amorphous In-Ga-Zn oxide (In:Ga:Zn = 1:3:6), Zn atom (bonded to 4 O; to 5 O without the defect; 3.65 Å from the defect) at interstitial H (charge -1; as a hydroxyl; nearest metals Zn at 2.5 Å, Zn at 2.6 Å, In at 2.7 Å, In at 2.8 Å and In at 3.1 Å)
functional: LAK on r2SCAN geometries
remark: such values missed their lab check; a learned potential made the glass; metals trap two of the electrons, and in HSE06 such forms are almost never as stable as charge +1
quadrupole coupling C_Q of ⁶⁷Zn: 26.0 MHz

GaN (gallium mononitride), substitutional O impurity at the N site paired with a substitutional Li impurity at the Ga site (O(N)–Li(Ga)), net spin moment: 2 μB for charge +1, 1 μB for charge 0
functional: HISS
remark: such barriers missed their lab check, and real ones can be far lower
Marcus capture barrier (electron capture at charge +1): 1.99 eV
classical capture barrier from the configuration-coordinate curves (hole capture at charge 0): 0.02 eV
Marcus capture barrier (hole capture at charge 0): 0.03 eV

sodium interstitial close to the SiO2/Si3N4 interface, on the a-Si3N4 side, 4.4 Å from interface 2, bonds to N: 4 at charge +1, 4 at charge -1
functional: HSE06
remark: one site in one model
net spin moment (charge state +1): 0.00 μB
length of the Na atom's shortest bond, to N (charge state +1): 2.302 Å
intrinsic atomic orbital (IAO) charge of the Na atom (charge state +1): 0.81 e

OH-terminated α-cristobalite SiO2(101) with 4.9 single Si-OH groups per nm², band of the bend of OH bonded to Si (mixed with the Si-O stretch of OH bonded to Si; motion of the slab's own bonds; 2 modes per cell) at the reacting site before the step O-H* + SiMe2(NMe2)2 → O-SiMe2(NMe2)* + HNMe2, 1.6 nm² per periodic cell
functional: PBEsol
remark: not checked against measurements
infrared intensity (per cell, field normal to the surface): 30 km/mol

amorphous In-Ga-Zn-O (In:Ga:Zn = 1:2:1), O atom (of a hydroxyl; neighbours Ga at 1.87 Å (which has 4 O), Zn at 2.02 Å (4 O); H at 0.970 Å; 0.97 Å from the defect) at interstitial H (charge +1; as a hydroxyl; nearest metals Ga at 2.5 Å, Zn at 2.5 Å, Zn at 2.6 Å, In at 2.8 Å and Ga at 3.0 Å), broadened by 1 eV, energy scale aligned to the experimental peak of ZnO
functional: r2SCAN with half a core hole
remark: not checked against measurements; a learned potential made the glass
peak cross-section of the O K-edge absorption (the only peak): 1.61 Mb

amorphous indium gallium oxide with an atomic In:Ga ratio of 3:1, O atom (bonded to 4 In; 3.46 Å from the defect) at an O vacancy holding one H (charge +1; as H on metal; the missing O was bonded to 4 In; nearest metals In at 1.9 Å, In at 2.3 Å, In at 2.6 Å, In at 2.8 Å and In at 3.3 Å)
functional: LAK on r2SCAN geometries
remark: such values missed their lab check; a learned potential made the glass
quadrupole coupling C_Q of ¹⁷O: 2.45 MHz

two-step thermal ALD cycle (ZrI4 / Al(CH3)3) depositing ZrAl3 on Al-terminated D0₂₃-ZrAl3(110), doses: 10 Pa for 2 s then 100 Pa for 10 s, with 5 s purges
functional: a mean-field microkinetic model on r2SCAN+rVV10//rev-vdW-DF2 (worse than guessing on published processes)
remark: this model missed its lab check; saturation is unsure, as dense layers rebuild the surface; the cycles deposit an excess of the co-reactant's metal, with solid C favoured; the co-reactant alone keeps depositing its own metal; not yet steady
net Al growth per cycle (400 °C): 44 atoms/nm²
net Zr growth per cycle (400 °C): 0.00 atoms/nm²

clean α-Al2O3(0001) slab, Cl atom (in Cl2OW; bonded to W) of reacted WOCl4 (split into Cl2OW (on Al and O) and 2 × Cl (on Al)), surface concentration Γ = 0.73 nm⁻²
functional: r2SCAN on r2SCAN+rVV10 geometries
remark: other products may be lower
Bader charge of Cl (ground state): -0.43 e

the aqueous cleavage of the Si-O bond of Si(CH3)(OH)2-OSiH3 (a cluster model of a low-k organosilicate) by water (helped by acetic acid), 3 further explicit waters, etchant at 1 mol/L, associative path
functional: ωB97M-V/SMD//B3LYP-D4
remark: this method missed its lab check
Gibbs energy of the reactant complex relative to the separated reactants (25 °C): 15.0 kJ/mol
Gibbs energy of the intermediate relative to the separated reactants (adduct, 25 °C): 68.5 kJ/mol
Gibbs energy of the second transition state relative to the separated reactants (Si-O breaks and 2 H transfers, 25 °C): 94.6 kJ/mol
Gibbs energy of the product complex relative to the separated reactants (25 °C): 22.3 kJ/mol

reaction Al(CH3)2Cl* → Al(CH3)2* + Cl* on Al-terminated γ-TiAl(110) precovered with 4.4 N(CH3)2 per nm², slab cell with a surface area of 1.37 nm²
functional: rev-vdW-DF2
remark: this method missed its lab check on clean surfaces' barriers; the saddle has no imaginary mode on a rigid slab; the layer rearranges into a higher form than its reference, and a lower one may exist
activation barrier from the adsorbed reactant: 0.85 eV
energy of the transition state relative to the gas-phase reactant: 0.35 eV

one adsorbed W atom on an Mg(0001) substrate
functional: PBEsol
remark: the same calculation in r2SCAN+rVV10 missed its lab check on barriers; the adatom is metastable, as it's lower once it enters or rearranges the surface
hopping diffusion barrier in the easiest direction: 0.052 eV
barrier for exchange with a surface atom: 0.042 eV

β-Si3N4(0001) terminated with 6.0 NH2 and 6.0 NH groups per nm², reaction N-H* + Al(OiPr)3 → N-Al(OiPr)2* + iPrOH (first ligand exchange), A_cell = 1.50 nm²
functional: HSE06-D3(BJ)//r2SCAN+rVV10
computed gap of the thin slab with its surface states (before the step): 4.14 eV
highest occupied level of the slab (before the step, relative to vacuum): -4.87 eV
lowest unoccupied level of the slab (before the step, relative to vacuum): -0.73 eV
computed gap of the thin slab with its surface states (at the transition state): 4.11 eV
computed gap of the thin slab with its surface states (after the step, with any gaseous product gone): 4.01 eV
highest occupied level of the slab (after the step, with any gaseous product gone, relative to vacuum): -4.83 eV

gas-phase reaction of cobalt acetylacetonate, Co(acac)2, with CH3 to form Co(CH3C(O)CHC(CH2)O)(acac) and CH4, acac: acetylacetonate
functional: PBE0-D3(BJ)//ωB97X-D3(BJ)
remark: the same calculation in ωB97M-V missed its lab check on activation energies
activation enthalpy at 298 K (from separated reactants, quintet path): 22.7 kJ/mol

unmodified gold (111), ordered monolayer of the phosphonic acid C10H6F17O3P (R-PO(OH)2 → RPO3* + H2, R = 1H,1H,2H,2H-perfluorodecyl), surface density 2.75 molecules per nm², 1 in each cell
functional: r2SCAN+rVV10 on rev-vdW-DF2 geometries
remark: this kind of calculation missed its lab check; such changes were mostly too negative; without the herringbone reconstruction
change in work function on coating: 2.03 eV

Sc_Ga at the 180° (11-20) domain wall in wurtzite GaN, armchair inversion domain boundary, charge state 0, one defect per 114 Å² of wall area
functional: r2SCAN+rVV10
remark: not checked against measurements
binding energy to the wall (positive if they attract): 0.122 eV
size of its energy difference between the two domains: 0.000 eV

amorphous HfO2 (6.7 OH per nm²) after substitution of Cl for OH at 0.8 per nm², recoil ejection of HfCl from the surface, single trajectory, recoil energy 14.72 eV, whole HfCl group kicked along the outward surface normal, 6 Hf–O bonds to the surface, group's Hf atom 2.19 Å below the topmost atom, 1.19 nm² cell, 0 K
functional: r2SCAN molecular dynamics
remark: may be off, as the trajectory didn't conserve energy well; a learned potential made the glass
gain in potential energy (at 148.58 fs): 8.31 eV
gain in potential energy (at 185.18 fs): 9.46 eV
gain in potential energy (at 217.18 fs): 9.61 eV
gain in potential energy (at 251.39 fs): 9.81 eV
gain in potential energy (at 287.3 fs): 10.40 eV

gaseous Ni(CO)4, name: tetracarbonylnickel
functional: CCSD(T)//ωB97X-D3(BJ)
remark: the ion is at best metastable
adiabatic electron affinity: -0.13 eV

2H-WSe2 (space group P63/mmc), Mo on W's site next to interstitial H, 2H polytype, at the measured lattice, charge 0, C2v symmetry, local vibrational mode: the 3rd highest of 3
functional: r2SCAN
harmonic wavenumber: 857 cm-1
harmonic wavenumber (72-site cell, one k-point): 866 cm-1
harmonic wavenumber (D in place of the defect's H): 608 cm-1

single Si atom on free-standing monolayer 1H-WSe2 with two Se vacancies, one per face, as close together as possible
functional: HSE06-D3(BJ) on r2SCAN+rVV10 geometries
remark: r2SCAN+rVV10 missed the one such barrier measured; bonds of the sheet break open; only between two bound sites, not for getting free; leaving the opening costs more; partly strain, at r2SCAN+rVV10's lattice constant
barrier to pass through the sheet from where it lands: 1.78 eV

bixbyite diindium trioxide (space group No. 206), substitutional Si impurity at the In site paired with a substitutional Mo impurity at the In site (Si(In)–Mo(In)), charge +2, spin 1, on the In site with 6 O at a mean 2.19 Å and the In site with 6 O at a mean 2.19 Å, about C1 symmetry, nucleus: In with 6 O at 2.13 to 2.29 Å, 3.34 Å from the atom with the most spin
functional: r2SCAN on HSE06 geometries
quadrupole coupling eQVzz/h of ¹¹⁵In: 111 MHz
net spin on the atom (in its Voronoi cell): 0.013 electrons

a-InGaZnO4 cooled at a rate of 3 × 10¹² K/s, Zn atom (bonded to 4 O; 3.89 Å from the defect) at an O vacancy holding one H (charge +1; as H on metal; the missing O was bonded to 2 In and 2 Zn; nearest metals Zn at 1.9 Å, In at 2.0 Å, Zn at 2.3 Å, In at 2.4 Å and Ga at 3.4 Å)
functional: r2SCAN
remark: such values missed their lab check; a learned potential made the glass
quadrupole coupling C_Q of ⁶⁷Zn: -23.9 MHz
field-gradient asymmetry η: 0.47

amorphous In-Ga-Zn-O (In:Ga:Zn = 1:4:1), In atom (with a share of the trapped electrons; neighbours O at 2.14, 2.19, 2.25 and 2.58 Å; H at 2.10 Å; nearest metal Ga at 2.63 Å; 1.72 Å from the defect) at an O vacancy holding one H (charge -1; as H on metal; the missing O was bonded to 1 In and 2 Ga; nearest metals In at 1.7 Å, Ga at 1.9 Å, Ga at 1.9 Å, Ga at 3.2 Å and Ga at 3.6 Å)
functional: r2SCAN
remark: such values missed their lab check, which had only other elements; a learned potential made the glass; metals trap two of the electrons, and in HSE06 such forms are almost never as stable as charge +1
quadrupole coupling C_Q of ¹¹⁵In: 214 MHz
field-gradient asymmetry η: 0.63

a single Au adatom on Mo(110) under 1.5% of biaxial tension
functional: transition-state theory on PBEsol with r2SCAN+rVV10's prefactor
remark: not checked against measurements
rate per path of hopping in the easiest direction (25 °C): 7.4e+07 s⁻¹
rate per path of hopping in the easiest direction (100 °C): 4.8e+08 s⁻¹
rate per path of hopping in the easiest direction (250 °C): 4e+09 s⁻¹
rate per path of hopping in the easiest direction (400 °C): 1.3e+10 s⁻¹

La-doped ferroelectric HfO2 (Pca21, 6.25% cation substitution, 1.56% of O sites vacant for charge compensation) with dopants filling adjacent (001) cation planes one after another, no applied stress, Hf30La2O63 model cell, single-domain crystal, axis convention: 1 the longest axis, 3 parallel to P on the fluorite-referenced branch
functional: HSE06
remark: not checked against measurements
elastic constant C44: 91 GPa
elastic constant C55: 82 GPa
elastic constant C66: 119 GPa

hydroxylated w-ZnO(10-10) (3.0 terminal OH, 3.0 bridging OH and 3.0 H2O per nm²), reaction O-H* + ZnEt2 → O-ZnEt* + C2H6 (first ligand exchange), in-plane supercell area 1.34 nm²
functional: ωB97M-V//r2SCAN+rVV10
remark: r2SCAN+rVV10 missed its lab check on barriers
activation barrier (from the adsorbed state): 0.61 eV
transition-state energy (relative to the separated reactants): -0.18 eV
reverse barrier (from the adsorbed products): 1.69 eV
overall barrier (largest rise from any state to a later one, desorption included): 0.61 eV

amorphous In-Ga-Zn-O (In:Ga:Zn = 3:2:1), O atom (neighbours Ga at 1.91 Å (which has 5 O), In at 2.06 Å (6 O), In at 2.18 Å (6 O), In at 2.32 Å (6 O); 2.36 Å from the defect) at an O vacancy (charge +2; the missing O was bonded to 3 In and 1 Zn; nearest metals In at 2.3 Å, In at 2.3 Å, Zn at 2.5 Å, In at 2.5 Å and Ga at 3.4 Å), broadened by 1 eV, energy scale aligned to the experimental peak of ZnO
functional: LAK with a full core hole on r2SCAN geometries
remark: such values missed their lab check; a learned potential made the glass; includes a lasting rearrangement of the glass
onset of the O K-edge absorption (where the cross-section reaches 0.25 Mb): 532.19 eV
centroid of the O K-edge absorption (over 528 to 548 eV): 538.84 eV
peak energy of the O K-edge absorption (1st of 3 peaks): 534.1 eV
peak energy of the O K-edge absorption (2nd of 3 peaks): 539.4 eV
peak energy of the O K-edge absorption (3rd of 3 peaks): 543.2 eV

amorphous indium gallium oxide with an atomic In:Ga ratio of 1:2, O atom (neighbours Ga at 1.90 Å (which has 4 O), In at 2.21 Å (5 O), In at 2.21 Å (6 O), In at 2.44 Å (4 O); 3.49 Å from the defect) at an O vacancy holding one H (charge 0; as H on metal; the missing O was bonded to 1 In and 2 Ga; nearest metals Ga at 1.7 Å, In at 2.1 Å, Ga at 2.4 Å, In at 3.0 Å and Ga at 3.6 Å)
functional: LAK on r2SCAN geometries
remark: a learned potential made the glass; it may ionize in a larger cell; this form is never the stable one in HSE06
net s spin on the atom (in its PAW sphere): 0.013 electrons
net p spin on the atom (in its PAW sphere): 0.075 electrons

Rh(hfac)(CO)2* → Rh(CF3C(O)CC(CF3)O)(CO)2* + H* step on a rhodium(111) surface precovered with 7.6 oxygen atoms per nm², 1.57 nm² cell, hfac: hexafluoroacetylacetonate
functional: harmonic transition-state theory on rev-vdW-DF2
remark: this method missed its lab check on clean surfaces' barriers; the layer rearranges into a higher form than its reference, and a lower one may exist; the layer has a lower arrangement that the search missed; the barrier may be too high, as the path starts above the reactants' lowest state; the surface itself rearranges; the search may have missed a lower arrangement of the layer; may be too fast, as any rise to the separated fragments isn't counted
log10 of the forward rate constant in s⁻¹ (200 °C): -12.8
log10 of the forward rate constant in s⁻¹ (300 °C): -8.4
log10 of the forward rate constant in s⁻¹ (400 °C): -5.3

glassy LaAlO3, reaction Al-O + H2O → Al-OH + H-O of one molecule with one Al-O bond, scission of one typical 1.78 Å bond, first shell of attacked Al: 4 O, of departing O: 2 Al + 1 La, O-centered angles involving this bond 114° and 122°
functional: transition-state theory on r2SCAN+rVV10
remark: not checked against measurements; a learned potential made the glass; other bonds change too; may be several orders of magnitude too high; the search is unsure in glasses with a metal; no tunnelling or back reaction
log10 of the rate per bond in s⁻¹ (in equilibrium with the gas at 1 bar, 25 °C): -14.0

an extra Ir atom in amorphous MgAl2O4, charge +3, Fermi level at mid-gap, mean over cells' lowest sites
functional: HSE06 on r2SCAN geometries
remark: not checked against measurements; a learned potential made the glass
solution energy (against a free Ir atom): -1.49 eV

added P atom in a-Ti47N33O20, starting positions at the largest voids, after relaxation, mean over sites
functional: PBEsol on r2SCAN geometries
remark: not checked against measurements; a learned potential made the glass; the glass settled further at some sites
solution energy (against bulk P): -0.24 eV

tetragonal SnO2 (tin(IV) oxide) (space group No. 136), rutile-type structure, uniaxial tension along [100], other stresses relaxed
functional: r2SCAN
remark: past the first instability in r2SCAN
transverse strain (perpendicular to the load and to [010], at 25% tensile strain): -3.5 %
transverse strain (perpendicular to the load and to [010], at 27.5% tensile strain): -3.8 %
transverse strain (perpendicular to the load and to [010], at 30% tensile strain): -4.1 %
transverse strain (perpendicular to the load and to [010], at 32.5% tensile strain): -4.3 %
transverse strain (perpendicular to the load and to [010], at 35% tensile strain): -4.6 %